Relaxed structures from a DFT study of cyclo[CH(O)CHCHCHCH] adsorbed on Ir(100)

They can include metastable forms and reference structures, such as a clean host or a free molecule. Learned potentials proposed many of the starting structures, and made any amorphous part.

A slab (C5H5Ir80O), relaxed in rev-vdW-DF2 with the first 48 atoms held:
91
Lattice="10.9144 0 0 0 10.9144 0 0 0 25" pbc="T T F"
Ir 0 0 6
Ir 2.729 0 6
Ir 5.457 0 6
Ir 8.186 0 6
Ir 0 2.729 6
Ir 2.729 2.729 6
Ir 5.457 2.729 6
Ir 8.186 2.729 6
Ir 0 5.457 6
Ir 2.729 5.457 6
Ir 5.457 5.457 6
Ir 8.186 5.457 6
Ir 0 8.186 6
Ir 2.729 8.186 6
Ir 5.457 8.186 6
Ir 8.186 8.186 6
Ir 1.364 1.364 7.929
Ir 4.093 1.364 7.929
Ir 6.822 1.364 7.929
Ir 9.55 1.364 7.929
Ir 1.364 4.093 7.929
Ir 4.093 4.093 7.929
Ir 6.822 4.093 7.929
Ir 9.55 4.093 7.929
Ir 1.364 6.822 7.929
Ir 4.093 6.822 7.929
Ir 6.822 6.822 7.929
Ir 9.55 6.822 7.929
Ir 1.364 9.55 7.929
Ir 4.093 9.55 7.929
Ir 6.822 9.55 7.929
Ir 9.55 9.55 7.929
Ir 0 0 9.859
Ir 2.729 0 9.859
Ir 5.457 0 9.859
Ir 8.186 0 9.859
Ir 0 2.729 9.859
Ir 2.729 2.729 9.859
Ir 5.457 2.729 9.859
Ir 8.186 2.729 9.859
Ir 0 5.457 9.859
Ir 2.729 5.457 9.859
Ir 5.457 5.457 9.859
Ir 8.186 5.457 9.859
Ir 0 8.186 9.859
Ir 2.729 8.186 9.859
Ir 5.457 8.186 9.859
Ir 8.186 8.186 9.859
Ir 1.358 1.364 11.802
Ir 4.093 1.372 11.807
Ir 6.828 1.364 11.802
Ir 9.55 1.36 11.808
Ir 1.366 4.099 11.817
Ir 6.819 4.099 11.817
Ir 9.55 4.092 11.809
Ir 1.386 6.822 11.835
Ir 4.093 6.809 11.837
Ir 6.8 6.823 11.835
Ir 9.55 6.82 11.804
Ir 1.373 9.537 11.824
Ir 4.093 9.549 11.82
Ir 6.813 9.537 11.824
Ir 9.55 9.554 11.804
Ir 4.093 4.099 11.854
Ir 2.725 0.011 13.625
Ir 5.461 0.011 13.625
Ir 8.19 0.001 13.635
Ir 10.911 0.001 13.635
Ir 2.709 2.687 13.633
Ir 5.477 2.687 13.633
Ir 8.193 2.726 13.632
Ir 10.907 2.726 13.632
Ir 8.206 5.453 13.631
Ir 10.894 5.453 13.631
Ir 8.209 8.187 13.635
Ir 10.891 8.187 13.636
Ir 2.665 8.209 13.698
Ir 5.521 8.21 13.698
Ir 2.68 5.458 13.777
Ir 5.506 5.458 13.777
O 4.093 8.099 15.259
C 3.35 4.627 15.733
C 4.837 4.628 15.733
C 2.89 5.993 15.825
C 5.296 5.994 15.825
H 2.784 3.776 16.121
H 5.404 3.777 16.121
C 4.093 6.901 16.066
H 1.939 6.249 16.294
H 6.248 6.251 16.293
H 4.093 7.259 17.115

A slab (C5H5Ir80O), relaxed in rev-vdW-DF2 with the first 48 atoms held:
91
Lattice="10.9144 0 0 0 10.9144 0 0 0 25" pbc="T T F"
Ir 0 0 6
Ir 2.729 0 6
Ir 5.457 0 6
Ir 8.186 0 6
Ir 0 2.729 6
Ir 2.729 2.729 6
Ir 5.457 2.729 6
Ir 8.186 2.729 6
Ir 0 5.457 6
Ir 2.729 5.457 6
Ir 5.457 5.457 6
Ir 8.186 5.457 6
Ir 0 8.186 6
Ir 2.729 8.186 6
Ir 5.457 8.186 6
Ir 8.186 8.186 6
Ir 1.364 1.364 7.929
Ir 4.093 1.364 7.929
Ir 6.822 1.364 7.929
Ir 9.55 1.364 7.929
Ir 1.364 4.093 7.929
Ir 4.093 4.093 7.929
Ir 6.822 4.093 7.929
Ir 9.55 4.093 7.929
Ir 1.364 6.822 7.929
Ir 4.093 6.822 7.929
Ir 6.822 6.822 7.929
Ir 9.55 6.822 7.929
Ir 1.364 9.55 7.929
Ir 4.093 9.55 7.929
Ir 6.822 9.55 7.929
Ir 9.55 9.55 7.929
Ir 0 0 9.859
Ir 2.729 0 9.859
Ir 5.457 0 9.859
Ir 8.186 0 9.859
Ir 0 2.729 9.859
Ir 2.729 2.729 9.859
Ir 5.457 2.729 9.859
Ir 8.186 2.729 9.859
Ir 0 5.457 9.859
Ir 2.729 5.457 9.859
Ir 5.457 5.457 9.859
Ir 8.186 5.457 9.859
Ir 0 8.186 9.859
Ir 2.729 8.186 9.859
Ir 5.457 8.186 9.859
Ir 8.186 8.186 9.859
Ir 1.373 1.369 11.825
Ir 6.826 1.36 11.817
Ir 9.555 1.356 11.805
Ir 1.364 4.092 11.828
Ir 4.087 4.099 11.843
Ir 9.543 4.094 11.802
Ir 1.375 6.811 11.825
Ir 4.094 6.821 11.829
Ir 6.817 6.813 11.825
Ir 9.547 6.826 11.806
Ir 6.83 9.545 11.805
Ir 9.553 9.548 11.808
Ir 1.359 9.553 11.806
Ir 4.092 9.557 11.802
Ir 4.1 1.39 11.856
Ir 6.796 4.086 11.856
Ir 8.225 2.721 13.627
Ir 10.906 2.724 13.633
Ir 8.193 5.46 13.639
Ir 10.872 5.463 13.628
Ir 2.722 8.228 13.628
Ir 5.462 8.195 13.633
Ir 8.187 8.183 13.636
Ir 10.911 8.189 13.634
Ir 0.003 10.913 13.636
Ir 2.726 10.907 13.639
Ir 5.464 10.876 13.627
Ir 8.194 10.906 13.633
Ir 2.726 2.747 13.717
Ir 5.5 2.686 13.692
Ir 5.438 5.46 13.718
Ir 2.671 5.513 13.752
O 5.466 2.723 15.642
C 3.059 3.374 15.74
C 4.807 5.127 15.74
C 2.446 4.718 15.811
C 3.46 5.736 15.811
C 4.543 3.643 16.125
H 1.432 4.882 16.179
H 3.293 6.749 16.181
H 2.579 2.588 16.34
H 5.589 5.611 16.343
H 4.598 3.589 17.236
